* FeAsTe [P21/c], Co on Fe's site: derived from HSE06, and from the study of a defect (r²SCAN, against HSE06's band edges) formation energy of the ionised donor at the conduction-band bottom 0.95 eV
* vysotskite (palladium sulfide), Cl replacing S: derived from HSE06, and from a hydrogen-like model (on r²SCAN's band mass), and from the study of a defect (r²SCAN, against HSE06's band edges) formation energy of the ionised donor at the conduction-band bottom 0.49 eV
* tantalum tungsten oxide (Ta$_{2}$W$_{2}$O$_{11}$) [R$\bar{3}$m], Mo replacing Ta: derived from HSE06, and from the study of a defect (r²SCAN+rVV10, against HSE06's band edges) formation energy of the ionised donor at the conduction-band bottom 1.74 eV